Within DFT-PBEsol, monoclinic (P21/c) HfO2 with Si on 6.25% of the cation sites, with the dopants filling adjacent cation planes in turn, normal to the polar phase's c axis (stress-free, Hf30Si2O64 cell) (remark: not checked against measurements) is found to have a mean optical permittivity of 4.88.

Within DFT (LDA), P42/nmc-phase HfO2 whose cation sites are 3.12% Ca and whose O sites are 1.56% vacant, the vacancies compensating the dopant (polar-phase (111) in-plane lattice, ε∥ = -2%, this phase in its lowest-energy epitaxial orientation, single quasirandom Hf31CaO63 supercell) (remark: not checked against measurements; the tetragonal cell is distorted, and is tetragonal only on average) is found to have a mean optical permittivity of 5.00.

Within r2SCAN+rVV10, polar o-Hf0.5Zr0.5O2 with 6.25% of the cations replaced by Sc and 1.56% of the O sites left vacant as compensation (cell and ions relaxed to zero stress, single Hf15Zr15Sc2O63 SQS cell) (remark: not checked against measurements) is found to have a mean optical permittivity of 4.85.

polar orthorhombic (Pca21) ZrO2 with Be on 3.12% of the cation sites and compensating vacancies on 1.56% of the O sites (stress-free, one quasi-random Zr31BeO63 cell) was studied in r2SCAN+rVV10 (remark: not checked against measurements), where its mean optical permittivity equals 4.97.

Hf0.75Zr0.25O2:Sr (6.25 cat%) in the monoclinic P21/c phase with compensating V_O on 3.12% of sites (cell and ions relaxed to zero stress, single Hf23Zr7Sr2O62 SQS cell) was studied in DFT (r2SCAN) (remark: not checked against measurements), where its mean optical permittivity equals 4.52.

Within DFT (r2SCAN), m-phase ZrO2 (space group P21/c) with 12.5% Ge on the cation sublattice in a clustered, adjacent-site configuration (Zr28Ge4O64 supercell, zero stress) (remark: not checked against measurements; the monoclinic phase is strongly distorted) is found to have a mean optical permittivity of 4.80.

Within DFT (r2SCAN), tetragonal (P42/nmc) ZrO2 with Mg on 6.25% of the cation sites and compensating vacancies on 3.12% of the O sites (clamped to the polar phase's (001) plane at 0% biaxial strain, in its own lowest orientation, one quasi-random Zr30Mg2O62 cell) (remark: not checked against measurements; the tetragonal cell is distorted, and is tetragonal only on average) is found to have a mean optical permittivity of 4.89.

polar orthorhombic (Pca21) ZrO2 with Sr on 3.12% of the cation sites and compensating vacancies on 1.56% of the O sites (stress-free, one quasi-random Zr31SrO63 cell) was studied in hybrid DFT (HSE06) (remark: not checked against measurements), where its mean optical permittivity equals 4.62.

Al-V co-doped m-HfO2 (P21/c), 6.25 cat% Al and 6.25 cat% V (cell and ions relaxed to zero stress, single Hf28Al2V2O64 SQS cell) was studied in r2SCAN+rVV10 (remark: not checked against measurements), where its mean optical permittivity equals 4.75.

tetragonal (P42/nmc) HfO2 co-doped with Gd on 6.25% and Sc on 6.25% of the cation sites, with compensating vacancies on 3.12% of the O sites (cell and ions relaxed to zero stress, single Hf28Gd2Sc2O62 SQS cell) was studied in DFT (LDA) (remark: not checked against measurements; the tetragonal cell is distorted, and is tetragonal only on average), where its mean optical permittivity equals 5.09.

tetragonal ZrO2:Ge (P42/nmc, Ge at 12.5% of cations) (cell and ions relaxed to zero stress, single Zr28Ge4O64 SQS cell) was studied in r2SCAN+rVV10 (remark: not checked against measurements; the tetragonal cell is distorted, and is tetragonal only on average), where its mean optical permittivity equals 4.97.

Within hybrid DFT (HSE06), tetragonal (P42/nmc) Hf0.5Zr0.5O2 with Ga on 9.38% of the cation sites and V on 9.38% of the cation sites (stress-free, one quasi-random Hf13Zr13Ga3V3O64 cell) (remark: not checked against measurements; the tetragonal cell is distorted, and is tetragonal only on average) is found to have a mean optical permittivity of 4.59.

Within DFT-PBEsol, tetragonal (P42/nmc) Hf0.5Zr0.5O2 with Be on 3.12% of the cation sites and compensating vacancies on 1.56% of the O sites (clamped to the polar phase's (001) plane at -2% biaxial strain, in its own lowest orientation, one quasi-random Zr16Hf15BeO63 cell) (remark: not checked against measurements) is found to have a mean optical permittivity of 5.30.

m-ZrO2 (space group P21/c) with substitutional Gd at 6.25% of cation sites and F at 3.12% of anion sites (cell and ions relaxed to zero stress, single Zr30Gd2O62F2 SQS cell) was studied in DFT-PBEsol (remark: not checked against measurements), where its mean optical permittivity equals 5.18.

Within hybrid DFT (HSE06), polar orthorhombic (Pca21) ZrO2 with Gd on 6.25% of the cation sites, Ga on 6.25% of the cation sites and compensating vacancies on 3.12% of the O sites (stress-free, one quasi-random Zr28Gd2Ga2O62 cell) (remark: not checked against measurements) is found to have a mean optical permittivity of 4.52.

Within DFT-PBEsol, monoclinic (P21/c) ZrO2 with Sc on 3.12% of the cation sites and F on 1.56% of the anion sites (stress-free, one quasi-random Zr31ScO63F cell) (remark: not checked against measurements) is found to have a mean optical permittivity of 5.26.

Within DFT (LDA), polar orthorhombic (Pca21) Hf0.5Zr0.5O2 with Al on 18.8% of the cation sites and compensating vacancies on 4.69% of the O sites (stress-free, one quasi-random Hf13Zr13Al6O61 cell) (remark: not checked against measurements) is found to have a mean optical permittivity of 4.95.

Within DFT (LDA), polar orthorhombic (Pca21) HfO2 with Ca on 6.25% of the cation sites and compensating vacancies on 3.12% of the O sites (stress-free, one quasi-random Hf30Ca2O62 cell) (remark: not checked against measurements) is found to have a mean optical permittivity of 5.02.

Within hybrid DFT (HSE06), Si:ZrO2, tetragonal P42/nmc, 12.5% cation-site substitution, dopants ordered into adjacent cation planes in turn perpendicular to the polar-phase c axis (Zr28Si4O64 supercell, zero stress) (remark: not checked against measurements; the tetragonal cell is distorted, and is tetragonal only on average) is found to have a mean optical permittivity of 4.53.

Within DFT-PBEsol, P42/nmc-phase Hf0.5Zr0.5O2 whose cation sites are 3.12% Ba and whose O sites are 1.56% vacant, the vacancies compensating the dopant (polar-phase (001) in-plane lattice, ε∥ = +2%, this phase in its lowest-energy epitaxial orientation, single quasirandom Zr16Hf15BaO63 supercell) (remark: not checked against measurements; the tetragonal cell is distorted, and is tetragonal only on average) is found to have a mean optical permittivity of 5.21.

tetragonal (P42/nmc) Hf0.5Zr0.5O2 with Sr on 6.25% of the cation sites and compensating vacancies on 3.12% of the O sites (clamped to the polar phase's (001) plane at 0% biaxial strain, in its own lowest orientation, one quasi-random Hf15Zr15Sr2O62 cell) was studied in DFT (LDA) (remark: not checked against measurements; the tetragonal cell is distorted, and is tetragonal only on average), where its mean optical permittivity equals 5.21.

tetragonal (P42/nmc) Hf0.5Zr0.5O2 with Lu on 3.12% of the cation sites and Ta on 3.12% of the cation sites (stress-free, one quasi-random Hf15Zr15LuTaO64 cell) was studied in DFT (r2SCAN) (remark: not checked against measurements), where its mean optical permittivity equals 4.90.

tetragonal P42/nmc HfO2 co-doped with Sc on 3.12% of cation sites and F on 1.56% of anion sites (cell and ions relaxed to zero stress, single Hf31ScO63F SQS cell) was studied in DFT-PBEsol (remark: not checked against measurements), where its mean optical permittivity equals 5.14.

Within DFT (LDA), monoclinic P21/c HfO2 doped with 3.12% Si on the cation sites (cell and ions relaxed to zero stress, single Hf31SiO64 SQS cell) (remark: not checked against measurements) is found to have a mean optical permittivity of 4.95.

Within r2SCAN+rVV10, monoclinic (P21/c) ZrO2 with Al on 12.5% of the cation sites and compensating vacancies on 3.12% of the O sites, with the dopants filling adjacent cation planes in turn, normal to the polar phase's a axis (Zr28Al4O62 supercell, zero stress) (remark: not checked against measurements) is found to have a mean optical permittivity of 4.66.

Within DFT (LDA), Pca2₁ ZrO2 with Ce on 12.5% of cation sites, the dopants filling neighbouring cation planes one after another along b (Zr28Ce4O64 supercell, zero stress) (remark: not checked against measurements) is found to have a mean optical permittivity of 5.80.

polar orthorhombic (Pca21) HfO2 with Y on 12.5% of the cation sites and Ta on 12.5% of the cation sites (cell and ions relaxed to zero stress, single Hf24Y4Ta4O64 SQS cell) was studied in DFT-PBEsol (remark: not checked against measurements), where its mean optical permittivity equals 5.19.

polar o-Hf0.5Zr0.5O2 with 6.25% of the cations replaced by Cd and 3.12% of the O sites left vacant as compensation (cell and ions relaxed to zero stress, single Hf15Zr15Cd2O62 SQS cell) was studied in r2SCAN+rVV10 (remark: not checked against measurements), where its mean optical permittivity equals 4.84.

polar orthorhombic (Pca21) HfO2 with Sc on 6.25% of the cation sites and F on 3.12% of the anion sites (cell and ions relaxed to zero stress, single Hf30Sc2O62F2 SQS cell) was studied in hybrid DFT (HSE06) (remark: not checked against measurements), where its mean optical permittivity equals 4.35.

monoclinic P21/c ZrO2 doped with 12.5% C on the cation sites (cell and ions relaxed to zero stress, single Zr28C4O64 SQS cell) was studied in DFT (LDA) (remark: not checked against measurements), where its mean optical permittivity equals 4.89.

Within hybrid DFT (HSE06), HfO2:Al (12.5 cat%) in the monoclinic P21/c phase with compensating V_O on 3.12% of sites (cell and ions relaxed to zero stress, single Hf28Al4O62 SQS cell) (remark: not checked against measurements) is found to have a mean optical permittivity of 4.13.

Within r2SCAN+rVV10, P42/nmc-phase Hf0.5Zr0.5O2 with 1.56% O-site vacancies left uncompensated (polar-phase (001) in-plane lattice, ε∥ = -2%, this phase in its lowest-energy epitaxial orientation, single quasirandom Hf16Zr16O63 supercell) (remark: not checked against measurements) is found to have a mean optical permittivity of 5.12.